{"formula": "bare Al(111)", "case": "band of the rock of CH3 bonded to N (the highest in wavenumber of 4 such; one mode per cell) at the reacting site after the step SiMe3(NMe2) → SiMe3* + NMe2*, 1.1 nm² cell", "xc": "rev-vdW-DF2", "remark": "not checked against measurements; the product may have lower forms", "absolute IR intensity A per cell (E-field perpendicular to the surface) [km/mol]": 3.2}
{"formula": "ZnTe (F-43m) with Na on 1.56% of the Zn sites (2.8×10²⁰ cm⁻³)", "case": "periodic array of neutral dopants, at the undoped r2SCAN+rVV10 lattice, no spin-orbit coupling", "xc": "TASK on r²SCAN geometries", "remark": "the same calculation in HSE06 missed its lab check", "optical band gap widening [eV]": 0.171, "m*h,opt [m_e]": 0.569, "unscreened plasma frequency [eV]": 0.821}